r2SCAN run on Sr2NiCu3Sn4 [P-4m2] finished: interband ε2 (0.5 eV) = 59, interband ε2 (0.75 eV) = 39, interband ε2 (1 eV) = 23, interband ε2 (1.25 eV) = 30, interband ε2 (1.5 eV) = 16, interband ε2 (2 eV) = 8.9
r2SCAN run on FeCo2NiN [P4/mmm, #123] finished: plasma frequency = 3.38 eV, rms Fermi velocity = 2.60 ×10⁵ m/s, resistivity times mean free path = 12.7 ×10⁻¹⁶ Ω m², lowest plasma frequency = 3.37 eV, highest plasma frequency = 3.39 eV, resistivity times mean free path along best axis = 12.6 ×10⁻¹⁶ Ω m²
r2SCAN run on PdV2O6 [C2/c, #15] finished: electron density of states mass = 2.2 m_e, effective density of conduction states at 300 K = 8.2e+19 per cm³, distance to the next conduction band = 0.38 eV, hole mass = 2.1 m_e, hole density of states mass = 2.3 m_e, effective density of valence states at 300 K = 8.9e+19 per cm³
r2SCAN run on ScRu2GaC [Cmcm] finished: interband ε2 (0.5 eV) = 40, interband ε2 (0.75 eV) = 38, interband ε2 (1 eV) = 33, interband ε2 (1.25 eV) = 27, interband ε2 (1.5 eV) = 30, interband ε2 (2 eV) = 23